Sc3Ni8In [R3m], point defect Mg_In, 1 in every 4 substituted | DFT-r2SCAN | a-axis length 4.832 Å | lattice constant c 23.73 Å | average nearest-neighbor distance at the 16-coordinate dopant site 2.854 Å | volumetric strain based on volume per atom -0.275 %
D88 pentatitanium trisilicide, point defect Nb_Ti (15-fold site), 10% Nb doping | DFT-r2SCAN | a-axis length 7.461 Å | lattice constant c 5.106 Å | average nearest-neighbor distance at the 15-coordinate dopant site 3.001 Å | volumetric strain based on volume per atom 0.217 %
In3P2As [Pmm2] | DFT-r2SCAN | a-axis length 4.223 Å | cell parameter along the b axis 12.67 Å | lattice constant c 5.966 Å
chalcopyrite magnesium germanium phosphide, point defect Mo_Ge, 1 in every 10 substituted | DFT-r2SCAN | a-axis length 5.752 Å | lattice constant c 10.71 Å | average nearest-neighbor distance at the 4-coordinate dopant site 2.311 Å | volumetric strain based on volume per atom 0.402 %
Cs2CdSnTe4 [I-42m] | DFT-HSE06 | a-axis length 9.286 Å | lattice constant c 7.601 Å | D_calc 5.104 g/cm³ | mean distance to the closest neighbouring atom 3.044 Å | mean bond length at the Cs site for 10-fold coordination 3.939 Å
BaAg2In2 [Cmme], point defect Zr_Ba, 1 in every 6 substituted | DFT-r2SCAN | a-axis length 6.786 Å | cell parameter along the b axis 6.721 Å | lattice constant c 11.54 Å | volumetric strain based on volume per atom -2.639 %
Mg2VI6 [P-1], point defect S_I (next to 3 Mg), 1 in every 24 substituted | r2SCAN+D3(BJ) | a-axis length 4.097 Å | cell parameter along the b axis 8.327 Å | lattice constant c 9.259 Å | average nearest-neighbor distance at the 3-coordinate dopant site 2.404 Å | volumetric strain based on volume per atom -1.741 %
YHfZn2 [P4/mmm], Li substituting for Zn, 1 in 16 | DFT-r2SCAN | a-axis length 3.399 Å | lattice constant c 6.907 Å | average nearest-neighbor distance at the 13-coordinate dopant site 3.097 Å | volumetric strain based on volume per atom 0.351 %
ordered MgZr0.5Ti0.5O3 [P4mm] | DFT-r2SCAN | a-axis length 3.813 Å | lattice constant c 10.40 Å
IrCuAl2 [Cmme], point defect Cd_Al (12-fold site), 1 in every 24 substituted | DFT-r2SCAN | a-axis length 5.083 Å | cell parameter along the b axis 8.125 Å | lattice constant c 5.195 Å | average nearest-neighbor distance at the 12-coordinate dopant site 2.748 Å | volumetric strain based on volume per atom 0.931 %
Pt9CuZn2 [P4/mmm] | DFT-r2SCAN | a-axis length 3.890 Å | lattice constant c 11.63 Å
ordered Cd0.6Hg0.4Se0.4Te0.6 [Cm] | DFT-HSE06 | a-axis length 15.02 Å | cell parameter along the b axis 4.539 Å | lattice constant c 11.08 Å | D_calc 6.475 g/cm³ | mean distance to the closest neighbouring atom 2.736 Å | conventional unit-cell parameter β 119.7 deg
TiTaW2Mo4 [R-3m], Nb substituting for Ti, 16.7% Nb | DFT-r2SCAN | a-axis length 4.485 Å | lattice constant c 43.94 Å | average nearest-neighbor distance at the 8-coordinate dopant site 2.745 Å | volumetric strain based on volume per atom 0.290 %
Ti6PdAu [Pm-3], Zn substituting for Pd, 1 in 4 | DFT-r2SCAN | a-axis length 5.064 Å | average nearest-neighbor distance at the 12-coordinate dopant site 2.842 Å | volumetric strain based on volume per atom 0.040 %
MgRuAs [Pnma], point defect Al_As, 1 in every 8 substituted | DFT-r2SCAN | a-axis length 6.673 Å | cell parameter along the b axis 4.063 Å | lattice constant c 7.157 Å | average nearest-neighbor distance at the 9-coordinate dopant site 2.688 Å | volumetric strain based on volume per atom 0.399 %
Y3Cu4Si4 [C2/m], point defect Li_Cu, 1 in every 12 substituted | DFT-PBEsol | a-axis length 7.669 Å | cell parameter along the b axis 13.57 Å | lattice constant c 4.100 Å | average nearest-neighbor distance at the 5-coordinate dopant site 2.517 Å | volumetric strain based on volume per atom 0.538 %
2H-niobium diselenide, vanadium-on-Nb substitution, 1 in every 8 substituted | rVV10 | a-axis length 3.500 Å | lattice constant c 12.97 Å | average nearest-neighbor distance at the 6-coordinate dopant site 2.582 Å | volumetric strain based on volume per atom -0.405 %
Sr2Ag2Zn [C2/m] | DFT-PBEsol | a-axis length 7.456 Å | cell parameter along the b axis 9.648 Å | lattice constant c 4.528 Å | D_calc 5.837 g/cm³ | mean distance to the closest neighbouring atom 2.937 Å | mean bond length at the Ag site for 3-fold coordination 2.792 Å
ordered Hg0.25Zn0.75S0.625Se0.375 [R3m], point defect As_Se (site 1 of 3), 1 in every 9 substituted | DFT-r2SCAN | a-axis length 3.943 Å | lattice constant c 79.17 Å | average nearest-neighbor distance at the 4-coordinate dopant site 2.382 Å | volumetric strain based on volume per atom -0.082 %
HfGaAl [P4/nmm] | DFT-r2SCAN | a-axis length 3.861 Å | lattice constant c 6.973 Å
CaPdRuGe2 [I-4m2], In substituting for Pd, 1 in 5 | DFT-r2SCAN | a-axis length 4.158 Å | lattice constant c 10.68 Å | average nearest-neighbor distance at the 4-coordinate dopant site 2.644 Å | volumetric strain based on volume per atom 1.769 %
MgAgZn2 [I4/mmm] | DFT-r2SCAN | a-axis length 4.038 Å | lattice constant c 7.856 Å
IrSiTe [P21/c] | DFT-r2SCAN | a-axis length 6.358 Å | cell parameter along the b axis 6.292 Å | lattice constant c 6.365 Å | D_calc 9.897 g/cm³ | mean distance to the closest neighbouring atom 2.465 Å | conventional unit-cell parameter β 113.5 deg
Zn2SiF8 [C2/m], S substituting for F (2-fold site), 1 in 24 | DFT-PBEsol | a-axis length 8.679 Å | cell parameter along the b axis 6.550 Å | lattice constant c 4.913 Å | d_avg (doped site to nearest atom) 2.175 Å | volumetric strain based on volume per atom 16.07 %
Cr5Te6Se2 [C2/m], point defect Co_Cr (next to 1 Cr, 1 Se and 5 Te), 1 in every 10 substituted | DFT-r2SCAN | a-axis length 12.27 Å | cell parameter along the b axis 7.768 Å | lattice constant c 8.955 Å | average nearest-neighbor distance at the 7-coordinate dopant site 2.669 Å | volumetric strain based on volume per atom -1.359 %
silver hexafluorotantalate [P4_2/mcm], point defect Cl_F (site 1 of 2), 1 in every 24 substituted | DFT-r2SCAN | a-axis length 5.075 Å | lattice constant c 9.259 Å | d_avg (doped site to nearest atom) 2.378 Å | volumetric strain based on volume per atom 1.984 %
CaCu2GeSe4 [I-42m] | DFT-HSE06 | a-axis length 6.179 Å | lattice constant c 10.20 Å | D_calc 4.740 g/cm³ | mean distance to the closest neighbouring atom 2.455 Å | separation of the closest pair of atoms 2.366 Å
Sr5Au4Ge [P4/mmm] | DFT-r2SCAN | a-axis length 3.791 Å | lattice constant c 19.34 Å
Li2UMo2O10 [P-1], point defect F_O (site 4 of 5), 10% F doping | DFT-PBEsol | a-axis length 5.585 Å | cell parameter along the b axis 5.674 Å | lattice constant c 8.227 Å | d_avg (doped site to nearest atom) 1.956 Å | volumetric strain based on volume per atom -1.736 %
CoPdSi4 [R-3m] | DFT-r2SCAN | a-axis length 3.857 Å | lattice constant c 19.61 Å | D_calc 5.474 g/cm³ | mean distance to the closest neighbouring atom 2.316 Å | separation of the closest pair of atoms 2.255 Å
BaLaNO [R3m] | DFT-r2SCAN | a-axis length 3.808 Å | lattice constant c 19.06 Å
B19 TiPd [Pmma], point defect Cu_Pd, 1 in every 16 substituted | DFT-r2SCAN | a-axis length 4.566 Å | cell parameter along the b axis 2.765 Å | lattice constant c 4.864 Å | average nearest-neighbor distance at the 12-coordinate dopant site 2.764 Å | volumetric strain based on volume per atom -0.543 %